* Mn2Rh3Si in Cmmm: MACE-MPA-0 (machine-learned potential) energy of formation -0.5 eV/atom
* Ta4W5 in P-3m1: DFT (r2SCAN) lattice constant a 4.551 Å, lattice constant c 8.366 Å, density 18.18 g/cm³, mean distance to the nearest neighbour 2.739 Å, shortest distance between two atoms 2.700 Å
* V6Pd3NiAg2 in C2/m: DFT (PBEsol) density of states within about 0.4 eV of the Fermi level 1.040 states/eV per atom, shear modulus (Hill average) 80.25 GPa, Young's modulus (Hill average) 212.1 GPa, highest zone-centre vibration of the computed cell 275.7 cm⁻¹, energy of mixing from V2PdAg and V2PdNi in the P4/mmm structure 8.246 meV/atom, Poisson's ratio (Hill average) 0.321
* luzonite (Cu3AsS4), substitutional Sb on the S site (Sb_{S}), substitution level 1/16: DFT (r2SCAN) lattice constant a 5.290 Å, lattice constant c 10.62 Å, mean distance from the doped site to its 4 nearest neighbours 2.540 Å, change in volume per atom 2.496 %
* UNi4Zn in F-43m, substitutional Cu on the Ni site (Cu_{Ni}), substitution level 1/16: DFT (PBEsol) substitution energy 0.6 eV
* CZGeSe in Fmm2: DFT (r2SCAN) (remark: doubtful: so small a gap may close between the k-points) median energy of the optical transitions 3.307 eV
* LaAuGe (11-20) surface in P-6m2, slab thickness = 11.0 Å: DFT (PBEsol) work function 3.8 eV
* Ba2TiSnO6 in Pmm2, substitutional S on the O site (S_{O}) (site 1 of 5), substitution level 1/24: hybrid DFT (HSE06) substitution energy 3.8 eV
* ScRhAu2 in P4/mmm, neutral Rh vacancy, 32-atom cell, from the pure elements: r2SCAN-L (remark: doubtful: it includes the strain energy of another functional's geometry) defect formation energy 1.7 eV
* BaRh2B2 in I4/mmm: hybrid DFT (HSE06) density of states within about 0.4 eV of the Fermi level 0.196 states/eV per atom
* Ti2Nb5Pd in I4/mmm: DFT (r2SCAN) lattice constant a 6.598 Å, lattice constant c 6.303 Å, density 8.068 g/cm³, mean distance to the nearest neighbour 2.815 Å, mean distance from Ti to its 8 nearest neighbours 2.815 Å
* TaRh2 (001) surface in Pnma, slab thickness = 16.5 Å: hybrid DFT (HSE06) calculated band gap 0.0 eV